{"formula": "cubic TiTaNbCo", "sg": "F-43m, cubic", "case": "constrained to the TiTaMoCo lattice", "xc": "r2SCAN", "net magnetization [μ_B/atom]": 0.11}
{"formula": "tetragonal ZrTi2Pd5", "sg": "I4/mmm, tetragonal", "xc": "optPBE-vdW", "remark": "doubtful: it includes the strain energy of another functional's geometry", "total-energy difference E − E(ordered Imm2) [meV per atom]": 12.45}